Computed values

formula & space group & observed & theory & result \\
\hline
CuH$_{3}$K & P6$_{3}$/mmc & - & DFT (PBEsol) & crystal density 2.790 g cm⁻³; nearest-neighbor distance averaged over all atoms 1.949 Å; unit-cell edge length a 5.609 Å; c lattice constant 4.616 Å; mean bond length between the Cu site and its 6 nearest neighbours 1.730 Å \\
Ag$_{2}$Pb$_{3}$ & P6$_{3}$/mmc & - & DFT (PBEsol) & crystal density 10.63 g cm⁻³; nearest-neighbor distance averaged over all atoms 2.884 Å; avg. 1NN shell distance (Pb site) 3.091 Å \\
Cs$_{2}$I$_{6}$InY & P4/mmm & - & DFT (r2SCAN) & crystal density 4.062 g cm⁻³; nearest-neighbor distance averaged over all atoms 3.260 Å; unit-cell edge length a 6.273 Å; c lattice constant 12.79 Å; mean bond length between the Y site and its 6 nearest neighbours 3.075 Å \\
CoMnSnZr & F-43m & - & DFT (r2SCAN) & crystal density 8.884 g cm⁻³; nearest-neighbor distance averaged over all atoms 2.699 Å; unit-cell edge length a 6.232 Å; mean bond length between the Zr site and its 8 nearest neighbours 2.699 Å \\
CGaNbTi & Pm & - & DFT (r2SCAN) & crystal density 6.597 g cm⁻³; nearest-neighbor distance averaged over all atoms 2.301 Å; unit-cell edge length a 5.337 Å; lattice parameter b 3.087 Å; c lattice constant 7.031 Å; conventional unit-cell parameter β 104.8 degrees \\
BaIn$_{5}$Pd$_{2}$ & Immm & - & DFT (r2SCAN) & crystal density 7.819 g cm⁻³; nearest-neighbor distance averaged over all atoms 2.792 Å; unit-cell edge length a 4.483 Å; lattice parameter b 7.979 Å; c lattice constant 10.98 Å; avg. 1NN shell distance (In site) 3.057 Å \\
Co$_{3}$Ta & I4/mmm & Co3Ta (α, Cu3Au type, Pm-3m): density 12.25 g/cm³ (X-ray density, metastable phase, X-ray diffraction) & DFT (r2SCAN) & crystal density 12.65 g cm⁻³; nearest-neighbor distance averaged over all atoms 2.539 Å; unit-cell edge length a 3.614 Å; c lattice constant 14.38 Å; closest interatomic contact involving cobalt 2.536 Å \\
NbS$_{4}$Ta & Cm & - & r2SCAN+D3(BJ) & crystal density 5.729 g cm⁻³; nearest-neighbor distance averaged over all atoms 2.456 Å; unit-cell edge length a 11.53 Å; lattice parameter b 13.31 Å; c lattice constant 7.187 Å; conventional unit-cell parameter β 122.3 degrees \\
Ag$_{2}$Ca & P6/mmm & - & DFT (r2SCAN) & crystal density 6.023 g cm⁻³; nearest-neighbor distance averaged over all atoms 2.906 Å; unit-cell edge length a 4.709 Å; c lattice constant 3.673 Å; mean bond length between the Ca site and its 12 nearest neighbours 3.281 Å \\
AlIn$_{4}$N$_{2}$Sb$_{3}$ & Imm2 & - & DFT (r2SCAN) & crystal density 5.944 g cm⁻³; nearest-neighbor distance averaged over all atoms 2.440 Å; unit-cell edge length a 3.612 Å; lattice parameter b 4.357 Å; c lattice constant 31.23 Å; mean bond length between the N site and its 4 nearest neighbours 2.216 Å \\
MoSi & P213 & - & DFT (r2SCAN) & crystal density 7.170 g cm⁻³; nearest-neighbor distance averaged over all atoms 2.430 Å; unit-cell edge length a 4.862 Å; mean bond length between the Mo site and its 13 nearest neighbours 2.782 Å \\
BiCs$_{2}$O$_{4}$Sb & C2 & - & DFT (r2SCAN) & crystal density 5.646 g cm⁻³; nearest-neighbor distance averaged over all atoms 2.266 Å; unit-cell edge length a 8.232 Å; lattice parameter b 9.677 Å; c lattice constant 5.780 Å; conventional unit-cell parameter β 122.4 degrees \\
Au$_{7}$Ru & I4/mmm & - & DFT (PBEsol) & crystal density 18.54 g cm⁻³; nearest-neighbor distance averaged over all atoms 2.855 Å; unit-cell edge length a 5.752 Å; c lattice constant 8.016 Å; mean bond length between the Ru site and its 12 nearest neighbours 2.862 Å \\
Al$_{4}$As$_{3}$B$_{2}$N$_{3}$ & P3m1 & - & DFT (r2SCAN) & crystal density 3.934 g cm⁻³; nearest-neighbor distance averaged over all atoms 1.931 Å; unit-cell edge length a 2.958 Å; c lattice constant 22.08 Å; avg. 1NN shell distance (B site) 1.705 Å \\
LiLuNiPb & F-43m & - & DFT (r2SCAN) & crystal density 10.78 g cm⁻³; nearest-neighbor distance averaged over all atoms 2.819 Å; unit-cell edge length a 6.511 Å; mean bond length between the Pb site and its 8 nearest neighbours 2.819 Å \\
Cs$_{3}$F$_{4}$Rb & Im-3m & - & DFT (PBEsol) & crystal density 5.229 g cm⁻³; nearest-neighbor distance averaged over all atoms 3.068 Å; unit-cell edge length a 7.086 Å; mean bond length between the F site and its 8 nearest neighbours 3.068 Å \\
SnTe$_{3}$ & P4/nmm & - & DFT (r2SCAN) & crystal density 6.462 g cm⁻³; nearest-neighbor distance averaged over all atoms 3.096 Å; unit-cell edge length a 4.429 Å; c lattice constant 13.14 Å; mean bond length between the Sn site and its 6 nearest neighbours 3.133 Å \\
Cu$_{3}$Mg & Pm-3m & - & DFT (PBEsol) & crystal density 6.922 g cm⁻³; nearest-neighbor distance averaged over all atoms 2.632 Å; unit-cell edge length a 3.722 Å; mean bond length between the Mg site and its 12 nearest neighbours 2.632 Å \\
C4H7BrClNS2 & Cc & - & hybrid DFT (HSE06) & crystal density 1.737 g cm⁻³; nearest-neighbor distance averaged over all atoms 1.364 Å; unit-cell edge length a 15.56 Å; lattice parameter b 5.862 Å; c lattice constant 12.73 Å; conventional unit-cell parameter β 125.1 degrees \\
RaAg2SiTe4 & I222 & - & DFT (r2SCAN) & crystal density 6.004 g cm⁻³; nearest-neighbor distance averaged over all atoms 2.721 Å; unit-cell edge length a 7.423 Å; lattice parameter b 8.093 Å; c lattice constant 9.027 Å; mean bond length between the Te site and its 2 nearest neighbours 2.620 Å \\
Na3CrBr6 & P-31c & - & DFT (r2SCAN) & crystal density 3.472 g cm⁻³; nearest-neighbor distance averaged over all atoms 2.652 Å; unit-cell edge length a 7.210 Å; c lattice constant 12.76 Å; avg. 1NN shell distance (Br site) 2.535 Å \\
Ge$_{6}$MoTi$_{2}$ & C222 & - & DFT (r2SCAN) & crystal density 7.482 g cm⁻³; nearest-neighbor distance averaged over all atoms 2.635 Å; unit-cell edge length a 4.891 Å; lattice parameter b 8.488 Å; c lattice constant 6.709 Å; mean bond length between the Ti site and its 10 nearest neighbours 2.757 Å \\
VW3NiSi7 & Pmm2 & - & DFT (PBEsol) & crystal density 7.879 g cm⁻³; nearest-neighbor distance averaged over all atoms 2.436 Å; unit-cell edge length a 3.491 Å; lattice parameter b 7.369 Å; c lattice constant 7.027 Å; mean bond length between the V site and its 8 nearest neighbours 2.466 Å \\
Au$_{5}$SiZn$_{4}$ & P4/mmm & - & DFT (r2SCAN) & crystal density 13.35 g cm⁻³; nearest-neighbor distance averaged over all atoms 2.746 Å; unit-cell edge length a 3.296 Å; c lattice constant 14.60 Å; mean bond length between the Si site and its 14 nearest neighbours 2.939 Å \\